Computed values

Calculations on LaGaZrO5 (C2/c) with r2SCAN + spin-orbit coupling yield a spin splitting of the valence band of 0.00 meV, a k-linear spin-splitting coefficient of the valence band of 0.00 eV Å, a CB spin splitting of 0.00 meV and a spin-splitting coefficient α for conduction electrons of 0.00 eV Å.

Calculations on tetragonal Sr₂Au₂In (No. 127) with DFT (r2SCAN) yield a ρλ product along the least favorable axis of 18.1 ×10⁻¹⁶ Ω m².

Calculations on tetragonal CeOsSi (No. 129) with DFT (r2SCAN) yield an imaginary dielectric function ε2 (interband only) at 0.5 eV of 42, an imaginary dielectric function ε2 (interband only) at 0.75 eV of 37, an imaginary dielectric function ε2 (interband only) at 1 eV of 27, an imaginary dielectric function ε2 (interband only) at 1.25 eV of 31, an imaginary dielectric function ε2 (interband only) at 1.5 eV of 20 and an imaginary dielectric function ε2 (interband only) at 2 eV of 14.

With DFT (r2SCAN), we obtain for hexagonal Y₂PtAl₃ (No. 194) an intraband plasma frequency of 3.48 eV, a √⟨v_F²⟩ of 3.39 ×10⁵ m/s, a product of resistivity and mean free path of 14.9 ×10⁻¹⁶ Ω m², a plasma frequency along the direction where it is lowest of 2.83 eV, a largest principal value of ωp of 4.51 eV and a product of bulk resistivity and mean free path (ρ0λ) along the optimal axis of 9.20 ×10⁻¹⁶ Ω m².

Calculations on tetragonal Mn₂FeGe (No. 123) with DFT (r2SCAN) yield a reflectance at 450 nm of 51 %, a reflectance at 550 nm of 57 %, a reflectance at 633 nm of 57 % and a reflectance at 650 nm of 57 %.

Calculations on orthorhombic La₆MgCo₂ (No. 71) with DFT (r2SCAN) yield a Fermi-level density of states of 1.14 per eV per atom.

With DFT (r2SCAN), we obtain for tetragonal RhCuSn₄ (No. 141) a ⟨ε2^inter⟩ (800–2500 nm) of 39.

Calculations on La4Rh2Pd5 (P2/m) with DFT (r2SCAN) yield an elastic tensor component C46 of 0.4 GPa.

With r2SCAN+U, we obtain for tetragonal AcFe₂PaO₈ (No. 119) an in-plane electron effective mass m*ab of 1.5 m₀.

With DFT (r2SCAN), we obtain for rhombohedral Zr₂SbS (No. 160) a ρλ product along the least favorable axis of 13.5 ×10⁻¹⁶ Ω m².

Calculations on monoclinic Co₂PdSe₄ (No. 12) with DFT (r2SCAN) yield a computed VBM–CBM gap of 0.00 eV.

With r2SCAN+U, we obtain for orthorhombic Na₂FeTcF₈ (No. 65) a density of states effective mass for electrons of 18 m₀, an effective density of states for electrons at T = 300 K of 1.9e+21 cm^-3, a spacing of the two lowest conduction bands in the spin channel of the CBM of 0.16 eV, a separation between the spin-up and spin-down conduction band minima of 1.33 eV, a hole DOS mass mdh of 21 m₀ and a valence band effective density of states Nv at 300 K of 2.4e+21 cm^-3.

With r2SCAN+rVV10, we obtain for triclinic Mg₃InBi (No. 2) a 5s orbital population per In atom (occupied states) of 1.6, an occupied In 5s band center relative to the Fermi level of -5.42 eV, a 5p orbital population per In atom (occupied states) of 3.0, an occupied In 5p band center relative to the Fermi level of -2.69 eV, a 6s orbital population per Bi atom (occupied states) of 1.9 and an occupied Bi 6s band center relative to the Fermi level of -11.22 eV.

With DFT (r2SCAN), we obtain for tetragonal Sr₂Au₃GaSn₄ (No. 115) a N(EF) including spin-orbit coupling of 0.31 per eV per atom.

Calculations on tetragonal CaAu₂Ga₆ (No. 123) with DFT (r2SCAN) yield a ρλ product along the least favorable axis of 21.3 ×10⁻¹⁶ Ω m².

With r2SCAN+U, we obtain for monoclinic SrPuO₂Br (No. 11) a first-neighbor distance r(Pu–O) of 2.16 Å, a first-neighbor distance r(Sr–O) of 2.41 Å and a first-neighbor distance r(Pu–Br) of 3.19 Å.

Calculations on tetragonal Sr₂Pd₄P₃ (No. 119) with DFT (r2SCAN) yield an elastic tensor component C11 of 158 GPa, an elastic tensor component C12 of 79.6 GPa, an elastic tensor component C13 of 73.3 GPa, an elastic tensor component C33 of 180 GPa, an elastic tensor component C44 of 41.4 GPa and an elastic tensor component C66 of 39.8 GPa.

With DFT (r2SCAN), we obtain for orthorhombic La₃Pd₅Al₆ (No. 59) a Fermi-level density of states of 0.47 per eV per atom.

Calculations on recoil-free γ-ray resonance absorption by tin-119 in monoclinic In₂GaSn₃ (No. 12) with DFT (r2SCAN) yield a ⟨δ⟩ relative to CaSnO₃ or SnO₂ of 2.49 mm/s.

With DFT (r2SCAN), we obtain for recoil-free γ-ray resonance absorption by ruthenium-99 in cubic RuTeSe (No. 198) a Ru Mössbauer isomer shift with respect to ruthenium metal of -0.60 mm/s, a signed quadrupole coupling constant (QCC) of Ru of -0.40 mm/s, an EFG tensor eigenvalue Vzz for Ru of -5.14 ×10²¹ V/m² and an EFG asymmetry parameter η at the Ru site of 0.00.

With hybrid DFT (HSE06), we obtain for monoclinic ZnCoF₄ (No. 14) a maximum absolute local magnetic moment on Co (atomic-sphere integration) of 2.65 μB.

Calculations on orthorhombic Sc₅Mg₂Co₂ (No. 64) with DFT (r2SCAN) yield an EFG tensor eigenvalue Vzz for Mg of -0.89 ×10²¹ V/m², an EFG asymmetry parameter η at the Mg site of 0.12, a modulus of the magnesium nuclear quadrupole coupling e²Qq/h of 4.30 MHz, a highest Mg NQR frequency of 1.28 MHz, an EFG tensor eigenvalue Vzz for Co of 3.82 ×10²¹ V/m² and an EFG asymmetry parameter η at the Co site of 0.11.

Calculations on monoclinic Hf₂V₄Cu₃C₃ (No. 15) with DFT (r2SCAN) yield an intraband plasma frequency of 2.87 eV, a √⟨v_F²⟩ of 2.39 ×10⁵ m/s, a product of resistivity and mean free path of 15.3 ×10⁻¹⁶ Ω m², a plasma frequency along the direction where it is lowest of 2.53 eV, a largest principal value of ωp of 3.27 eV and a product of bulk resistivity and mean free path (ρ0λ) along the optimal axis of 12.4 ×10⁻¹⁶ Ω m².

With DFT (r2SCAN), we obtain for trigonal Tl₃HgCd₂F₉ (No. 164) a 4d orbital population per Cd atom (occupied states) of 9.9, a mean energy of the filled cadmium 4d states measured from the valence band edge of -5.49 eV, a 2p orbital population per F atom (occupied states) of 5.7 and a mean energy of the filled fluorine 2p states measured from the valence band edge of -2.51 eV.